{"formula": "rearranged NH₂/NH-terminated amorphous Si₃N₄ after replacement of 2.6 NH₂/nm² with Br", "case": "simulation cell with a 1.16 nm² cross-section parallel to the surface", "xc": "r²SCAN+rVV10", "remark": "one patch of a glass that a learned potential made", "mean Bader charge (added Br bonded to 1 Si) [e]": -0.73, "mean Br-Si bond length (added Br bonded to 1 Si) [Å]": 2.249}
{"formula": "initially bare Si0.5Ge0.5(100), with buckled dimers (p(2×2)), after adsorbing 13.1 Br per nm²", "case": "simulation cell with a 1.23 nm² cross-section parallel to the surface", "xc": "r²SCAN+rVV10", "remark": "a rebuilt layer, which a real surface needn't reach; one random arrangement of the alloy", "mean Bader charge (added Br bonded to 1 Si) [e]": -0.67, "mean Br-Si bond length (added Br bonded to 1 Si) [Å]": 2.219}
{"formula": "F-covered InP(110) at a coverage of 10.9 F atoms/nm², starting from the clean surface", "case": "simulation cell with a 1.47 nm² cross-section parallel to the surface", "xc": "r²SCAN+rVV10", "remark": "a rebuilt layer, which a real surface needn't reach", "mean Bader charge (added F bonded to 1 P) [e]": -0.82, "mean F-P bond length (added F bonded to 1 P) [Å]": 1.575}
{"formula": "initially bare bixbyite In2O3(111), after adsorbing 0.6 HBr per nm²", "case": "1.78 nm² cell", "xc": "r²SCAN+rVV10", "mean Bader charge (added H bonded to 1 O) [e]": 0.59, "mean H-O bond length (added H bonded to 1 O) [Å]": 0.964}
{"formula": "wurtzite ZnO(0001) hydroxylated with 5.6 bridging OH per nm², after adsorption of 1.8 HCl per nm²", "case": "simulation cell with a 1.08 nm² cross-section parallel to the surface", "xc": "r²SCAN+rVV10", "remark": "a rebuilt layer, which a real surface needn't reach; the polar slab has an unscreened field", "mean Bader charge (added H bonded to 1 O) [e]": 0.63, "mean H-O bond length (added H bonded to 1 O) [Å]": 0.993}
{"formula": "HBr-treated amorphous HfO₂ (bare before treatment, 2.5 HBr/nm² adsorbed)", "case": "simulation cell with a 1.20 nm² cross-section parallel to the surface", "xc": "r²SCAN+rVV10", "remark": "a rebuilt layer, which a real surface needn't reach; one patch of a glass that a learned potential made", "mean Bader charge (added Br bonded to 2 Hf) [e]": -0.66, "mean Br-Hf bond length (added Br bonded to 2 Hf) [Å]": 2.832}
{"formula": "hydroxylated bixbyite Y2O3(111), with 3.1 bridging OH per nm², after adsorbing 4.1 HF per nm²", "case": "1.94 nm² cell", "xc": "r²SCAN+rVV10", "mean Bader charge (added H bonded to 1 O) [e]": 0.56, "mean H-O bond length (added H bonded to 1 O) [Å]": 0.963}
{"formula": "F-covered Ir(111) at a coverage of 23.6 F atoms/nm², starting from the clean surface", "case": "simulation cell with a 0.76 nm² cross-section parallel to the surface", "xc": "r²SCAN+rVV10", "remark": "a rebuilt layer, which a real surface needn't reach", "mean Bader charge (added F bonded to 1 Ir) [e]": -0.49, "mean F-Ir bond length (added F bonded to 1 Ir) [Å]": 1.868}
{"formula": "S-covered NiAl(110) at a coverage of 8.7 S atoms/nm², starting from the clean surface", "case": "simulation cell with a 0.92 nm² cross-section parallel to the surface", "xc": "r²SCAN+rVV10", "remark": "a rebuilt layer, which a real surface needn't reach", "mean Bader charge (added S bonded to 2 Al and 2 Ni) [e]": -1.17, "mean S-Ni bond length (added S bonded to 2 Al and 2 Ni) [Å]": 2.310, "mean S-Al bond length (added S bonded to 2 Al and 2 Ni) [Å]": 2.370}
{"formula": "OH-terminated β-Ga₂O₃(010) (5.8 terminal and 5.8 bridging groups per nm²) after exchange of 0.7 OH groups per nm² for fluorine", "case": "simulation cell with a 1.37 nm² cross-section parallel to the surface", "xc": "r²SCAN+rVV10", "mean Bader charge (added F bonded to 1 Ga) [e]": -0.77, "mean F-Ga bond length (added F bonded to 1 Ga) [Å]": 1.821}
{"formula": "α-Al₂O₃(0001) (initially bare) after replacement of 0.7 O/nm² with 2 Br per O", "case": "simulation cell with a 1.37 nm² cross-section parallel to the surface", "xc": "r²SCAN+rVV10", "mean Bader charge (added Br bonded to 1 Al) [e]": -0.82, "mean Br-Al bond length (added Br bonded to 1 Al) [Å]": 2.261}
{"formula": "I-covered Al(110) at a coverage of 13.3 I atoms/nm², starting from the clean surface", "case": "simulation cell with a 0.90 nm² cross-section parallel to the surface", "xc": "r²SCAN+rVV10", "remark": "a rebuilt layer, which a real surface needn't reach", "mean Bader charge (added I bonded to 2 Al) [e]": -0.74, "mean I-Al bond length (added I bonded to 2 Al) [Å]": 2.755}
{"formula": "Cl-substituted rutile SnO₂(110) (initially bare, 1.6 O/nm² replaced, 2 Cl per O)", "case": "simulation cell with a 1.29 nm² cross-section parallel to the surface", "xc": "r²SCAN+rVV10", "remark": "sensitive to the slab's thickness", "mean Bader charge (added Cl bonded to 2 Sn) [e]": -0.55, "mean Cl-Sn bond length (added Cl bonded to 2 Sn) [Å]": 2.487}
{"formula": "initially bare monoclinic ZrO2(-111), after replacing 3.0 O per nm² by 2 Br each", "case": "1.33 nm² cell", "xc": "r²SCAN+rVV10", "mean Bader charge (added Br bonded to 2 Zr) [e]": -0.63, "mean Br-Zr bond length (added Br bonded to 2 Zr) [Å]": 2.803}
{"formula": "1L-MoS₂ after S → 2 O exchange at 8.6 S sites per nm²", "case": "simulation cell with a 1.40 nm² cross-section parallel to the surface", "xc": "r²SCAN+rVV10", "remark": "a rebuilt layer, which a real surface needn't reach", "mean Bader charge (added O bonded to 3 Mo) [e]": -1.01, "mean O-Mo bond length (added O bonded to 3 Mo) [Å]": 2.055}
{"formula": "GaN(101̄0) slab with 1.0 HCl per nm² adsorbed on its originally bare surface", "case": "simulation cell with a 0.99 nm² cross-section parallel to the surface", "xc": "r²SCAN+rVV10", "mean Bader charge (added H bonded to 1 N) [e]": 0.38, "mean H-N bond length (added H bonded to 1 N) [Å]": 1.021}